DFT results

[PBE0-D3(BJ)/SMD//B3LYP-D4 with 12 explicit outer waters] aqueous half-reaction [Ir(OH)2(H2O)4]²⁺ + e⁻ ⇌ [Ir(OH)2(H2O)4]⁺ (remark: the method's mean absolute error on like measurements is 0.19 V): standard half-cell reduction potential versus SHE = 0.92 V
[PBE0-D3(BJ)/SMD//B3LYP-D4 with no outer waters and a literature proton hydration energy] aqueous half-reaction [Te(OH)6] + 2 e⁻ ⇌ [TeO2(OH)2]²⁻ + 2 H2O (remark: the same calculation in ωB97M-V/SMD missed its lab check; the method's mean absolute error on like measurements is 0.38 V): standard half-cell reduction potential versus SHE = 0.10 V
[LC-ωPBE-D3(BJ)/SMD//B3LYP-D4 with no outer waters and a literature proton hydration energy] [Ti(OH)3(H2O)3]⁺(aq)/[Ti(OH)3(H2O)3](aq) half-cell (remark: the same calculation in ωB97M-V/SMD missed its lab check; the method's mean absolute error on like measurements is 0.44 V): standard half-cell reduction potential versus SHE = -0.57 V
[ωB97M-V/SMD//B3LYP-D4 with 12 explicit outer waters] aqueous half-reaction [RuF2(OH)2(H2O)2] + H⁺ + e⁻ ⇌ [RuF2(OH)(H2O)3] (remark: the method's mean absolute error on like measurements is 0.19 V): standard half-cell reduction potential versus SHE = 1.14 V
[PBE0-D3(BJ)/SMD//B3LYP-D4 with 12 explicit outer waters] aqueous half-reaction [Cu(CH4N2S)(H2O)5]²⁺ + e⁻ ⇌ [Cu(CH4N2S)(H2O)3]⁺ + 2 H2O, ligand, in any protonation state: thiourea (remark: the method's mean absolute error on like measurements is 0.19 V): standard half-cell reduction potential versus SHE = 0.63 V
[r2SCAN-D4/SMD//B3LYP-D4 with no outer waters and a literature proton hydration energy] aqueous half-reaction [Co(H2PO4)(H2O)5]²⁺ + e⁻ ⇌ [Co(H2PO4)(H2O)5]⁺, ligand, in any protonation state: phosphate (remark: the same calculation in ωB97M-V/SMD missed its lab check; the method's mean absolute error on like measurements is 0.26 V): standard half-cell reduction potential versus SHE = 1.60 V
[r2SCAN-D4/SMD//B3LYP-D4 with 12 explicit outer waters] the aqueous half-reaction [Sn(C2O4)(OH)2(H2O)2] + 2 e⁻ ⇌ [Sn(C2O4)(OH)2]²⁻ + 2 H2O, ligand, in any protonation state: oxalate (remark: the method's mean absolute error on like measurements is 0.30 V): standard half-cell reduction potential versus SHE = -0.22 V
[ωB97M-V/C-PCM//B3LYP-D4 with no outer waters and a literature proton hydration energy] the aqueous half-reaction [Mn(NH3)(H2O)5]³⁺ + H2O + e⁻ ⇌ [Mn(NH3)(H2O)6]²⁺ (remark: the same calculation in ωB97M-V/SMD missed its lab check): standard half-cell reduction potential versus SHE = 2.58 V
[PBE0-D3(BJ)/SMD//B3LYP-D4 with 12 explicit outer waters] aqueous half-reaction [RuF(OH)3(H2O)2] + e⁻ ⇌ [RuF(OH)3(H2O)2]⁻ (remark: the method's mean absolute error on like measurements is 0.19 V): standard half-cell reduction potential versus SHE = 0.27 V
[r2SCAN-D4/SMD//B3LYP-D4 with no outer waters and a literature proton hydration energy] [Mn(HO2)2(H2O)4]⁺(aq)/[Mn(HO2)2(H2O)4](aq) half-cell, ligand, in any protonation state: peroxide (remark: the same calculation in ωB97M-V/SMD missed its lab check; the method's mean absolute error on like measurements is 0.26 V): standard half-cell reduction potential versus SHE = -0.35 V
[ωB97M-V/C-PCM//B3LYP-D4 with no outer waters] aqueous half-reaction [TeOF5]⁻ + 2 H⁺ + 2 e⁻ ⇌ [TeF5]⁻ + H2O (remark: the same calculation in ωB97M-V/SMD missed its lab check): standard half-cell reduction potential versus SHE = 1.32 V
[r2SCAN-D4/SMD//B3LYP-D4 with no outer waters] aqueous half-reaction [VO2F2]⁻ + H2O + H⁺ + e⁻ ⇌ [VOF2(OH)(H2O)]⁻ (remark: the same calculation in ωB97M-V/SMD missed its lab check; the method's mean absolute error on like measurements is 0.26 V): standard half-cell reduction potential versus SHE = -0.04 V
[ωB97M-V/SMD//B3LYP-D4 with no outer waters and a literature proton hydration energy] the aqueous half-reaction [IrCl3(H2O)3]⁺ + e⁻ ⇌ [IrCl3(H2O)3] (remark: this method missed its lab check; the method's mean absolute error on like measurements is 0.49 V): standard half-cell reduction potential versus SHE = 2.16 V
[ωB97M-V/SMD//B3LYP-D4 with 12 explicit outer waters] the aqueous half-reaction [SnCl3(OH)(H2O)2] + 2 e⁻ ⇌ [SnCl3(OH)]²⁻ + 2 H2O (remark: the method's mean absolute error on like measurements is 0.19 V; a species often fell apart among outer waters): standard half-cell reduction potential versus SHE = -0.10 V
[PBE0-D3(BJ)/SMD//B3LYP-D4 with no outer waters and a literature proton hydration energy] the aqueous half-reaction [Fe(NH3)6]³⁺ + e⁻ ⇌ [Fe(NH3)6]²⁺ (remark: the same calculation in ωB97M-V/SMD missed its lab check; the method's mean absolute error on like measurements is 0.38 V): standard half-cell reduction potential versus SHE = 0.92 V
[ωB97M-V/SMD//B3LYP-D4 with 12 explicit outer waters] aqueous half-reaction [MoO2Cl2(H2O)2] + e⁻ ⇌ [MoOCl2(OH)2(H2O)]⁻ (remark: the method's mean absolute error on like measurements is 0.19 V): standard half-cell reduction potential versus SHE = 0.44 V